First-principles data

Compound & Space group & Case & Functional & Remark & E$_{f}$ [eV] \\
\hline
LaCu$_{2}$O$_{4}$ & #88 & neutral oxygen vacancy, 28-atom cell, from the pure elements & r²SCAN+D4 & doubtful: it includes the strain energy of another functional's geometry & 2.5 \\
BePbZn6S8 & Cm & neutral Be-on-Zn antisite (site 1 of 6), 32-atom cell, from the pure elements & PET-OMat-S (machine-learned potential) & - & 0.0 \\
MgHfPt$_{14}$ & #123 & neutral platinum vacancy (site 5 of 5), 32-atom cell, from the pure elements & optB88-vdW & doubtful: it includes the strain energy of another functional's geometry & 1.1 \\
CaCuSb & #194 & neutral antimony vacancy, 24-atom cell, from the pure elements & optB88-vdW & - & 3.0 \\
Mn$_{2}$Fe$_{3}$PtNi$_{2}$ & #6 & neutral antisite iron on the platinum sublattice, 32-atom cell, from the pure elements & PBEsol & doubtful: the cells may be in different spin or electronic states, so their differences needn't come from the stated change & 0.2 \\
Ga$_{4}$PAs$_{2}$Sb & #115 & neutral gallium vacancy (next to 2 As and 2 Sb), 32-atom cell, from the pure elements & PBEsol & doubtful & 1.8 \\
CrAu$_{12}$Ag$_{3}$ & #123 & neutral silver vacancy (site 2 of 2), 32-atom cell, from the pure elements & BEEF-vdW & doubtful: it includes the strain energy of another functional's geometry & 0.0 \\
Sr$_{6}$IrRh & #38 & neutral strontium vacancy (site 2 of 4), 24-atom cell, from the pure elements & PBEsol & - & 2.1 \\
Ru5Rh & R32 & neutral Rh vacancy, 24-atom cell, Ru-rich & r2SCAN & - & 2.7 \\
SnGeSi$_{10}$ & #156 & neutral antisite germanium on the silicon sublattice (site 5 of 10), 48-atom cell, from the pure elements & HSE06 & doubtful: it includes the strain energy of another functional's geometry & 0.0 \\
MgPt$_{4}$Pd$_{4}$ & #139 & neutral antisite platinum on the palladium sublattice, 27-atom cell, from the pure elements & PBEsol & - & 0.0 \\
CsAgCl$_{3}$ & #139 & neutral silver vacancy (4-fold site), 40-atom cell, from the pure elements & HSE06 & doubtful: it includes the strain energy of another functional's geometry & 1.8 \\
Sc$_{4}$CdZnO$_{8}$ & #216 & neutral scandium vacancy, 28-atom cell, from the pure elements & MACE-MPA-0 (machine-learned potential) & - & 12.7 \\
In$_{2}$PSb & #1 & neutral antisite indium on the antimony sublattice (site 1 of 2), 32-atom cell, from the pure elements & PBEsol & - & 1.4 \\
Cd2Zn3SSe4 & C2 & neutral Se-on-S antisite, 40-atom cell, from the pure elements & PET-MAD-S 1.6+D3(BJ) (machine-learned potential) & - & 0.3 \\
MoReS3Se & Cm & neutral S-on-Re antisite (next to 6 S), 24-atom cell, from the pure elements & HSE06+D3(BJ) & doubtful: it includes the strain energy of another functional's geometry & 3.3 \\
Cs$_{3}$IrF$_{6}$ & #12 & neutral cesium vacancy (9-fold site), 30-atom cell, from the pure elements & PBEsol & - & 2.4 \\
Ga5Al7 & C2/m & neutral Ga vacancy (next to 10 Al and 2 Ga), 36-atom cell, Al-rich & r²SCAN+D4 & doubtful & 0.5 \\
strontium gallium tantalate & #225 & neutral strontium vacancy, 40-atom cell, from the pure elements & BLYP & doubtful: it includes the strain energy of another functional's geometry & 8.0 \\
In$_{4}$Ga$_{2}$N$_{5}$As & #1 & neutral nitrogen vacancy (site 4 of 5), 24-atom cell, from the pure elements & HSE06 & doubtful: it includes the strain energy of another functional's geometry & 1.1 \\
La5Ag2In & I4/mcm & neutral La interstitial, 32-atom cell, from the pure elements & OFR2 & doubtful: it includes the strain energy of another functional's geometry & 0.7 \\
TaNb$_{14}$Mo & #123 & neutral antisite molybdenum on the niobium sublattice (site 4 of 5), 32-atom cell, from the pure elements & r²SCAN+SOC & doubtful: it includes the strain energy of another functional's geometry & -0.2 \\
K$_{2}$NaTlI$_{4}$ & #10 & neutral iodine vacancy (next to 3 K, 2 Na and 1 Tl), 32-atom cell, from the pure elements & r²SCAN+D3(BJ)-ATM & doubtful: it includes the strain energy of another functional's geometry & 3.9 \\
Mg$_{3}$GaAlN$_{4}$ & #9 & neutral antisite gallium on the aluminum sublattice, 36-atom cell, from the pure elements & LDA & doubtful: it includes the strain energy of another functional's geometry & 2.0 \\